DFT results

crystal, system, functional, remark, substitutional aluminum–iridium vacancy pair energy relative to the most stable aluminum state there [eV]
Al atom migration along the coincidence-matched Ir(111)/TiN(111) heterointerface with Ti-terminated TiN, "commensurate 16:13 interface supercell, rotated 13.9°, TiN strained 0.8%/0.8%", RPBE, "the same calculation in r2SCAN missed its lab check; an idealized interface; metastable, as the host can rebuild around the defect", 1.11